Computed values

r2SCAN+SOC run on MgVGe (P4/nmm), at 2 GPa finished: DOS within ~0.2 eV of E_F = 0.515 states/eV per atom
HSE06 run on Ga2Al3P2As3 (No. 160), lattice parameters set to In2Al3P2As3 values finished: calculated lowest direct bandgap = 1.619 eV